First-principles data

scalar-relativistic r2SCAN run on isolated Ni⁰–Cu⁰ atom pair, lowest electronic state found, spin-unrestricted (remark: spin-contaminated, so the true ground state's may differ) finished: net number of unpaired spins (1 Å apart) = 1
DFT (r2SCAN) run on polar orthorhombic (Pca21) HfO2 with La on 6.25% of the cation sites and Nb on 6.25% of the cation sites, (001) film at +2% biaxial strain, one quasi-random Hf28La2Nb2O64 cell, single domain, axis 1 the long one and 3 along the polarization as counted from fluorite (remark: not checked against measurements) finished: elastic constant C44 = 79 GPa, elastic constant C55 = 41 GPa, elastic constant C66 = 86 GPa